Calculated properties

PET-OMat-S (machine-learned potential) gives MgGeAs$_{2}$ (space group Pna2$_{1}$) a volume of 25.6 Å³/atom.

PET-OMat-S (machine-learned potential) gives the barium titanium tin oxide Ba$_{2}$TiSnO$_{6}$ (space group Pmm2) (uniaxial strain ∥ [001]: +1%) a volume of 14.2 Å³/atom.

LDA predicts that AlBN$_{2}$ (space group Pmc2$_{1}$) has a volume of 7.8 Å³/atom.

PBEsol predicts that the yttrium scandium indium nitride YSc$_{2}$InN$_{4}$ (space group I-4m2) has a volume of 12.4 Å³/atom.